1. gas-phase dissociative ionization e⁻ + RhCp(CO)(NCMe) → RhCp(CO) + MeCN⁺ + 2 e⁻, NCMe: acetonitrile: B2GP-PLYP-D3(BJ)//ωB97X-D3(BJ) (remark: not checked against measurements; a ground state's spin is unsure) thermochemical threshold energy at 0 K 13.55 eV